We ran r2SCAN+rVV10 on a top La atom (originally bonded to 9 F) carrying 2 acac (the surface has 2 F fewer) on LaF₃(0001) (surface area of 1.33 nm² per cell) (remark: a state may be metastable) and found that its Bader charge of the La atom is 2.38 e, its total Bader charge of the ligands is -1.48 e, its outward displacement of the La atom is 0.14 Å, its length of the La atom's shortest bond to the surface is 2.39 Å and its number of the La atom's remaining bonds to the surface is 7.